Computed values

hydroxylated monoclinic HfO2(-111), with 2.3 terminal OH and 2.3 bridging OH per nm², surface O atom (bonded to 2 Hf, and to C of the adsorbate; 0.5 Å below the adsorbate-free surface's top heavy atom) beside intact adsorbed hexafluoroacetylacetone (enol), coverage 0.76 per nm²; r²SCAN+rVV10 (remark: at best metastable, as a reacted form is lower; a bond of the surface opens); smallest bonded O–Hf distance: 2.21 angstrom; length of the longest oxygen–hafnium bond: 2.25 angstrom; bond length between surface O and adsorbate C: 1.38 angstrom